We ran DD-PBE0 on HSE06 geometries on interstitial Ta in diamond cubic Si (Fd-3m) (charge +1, spin 1, about C3v symmetry) (remark: the ground state is unsure; sensitive to the k-mesh) and found that its total spin population on the Si atoms is 1.40 electrons and its total spin population on the Ta atoms is 0.60 electrons.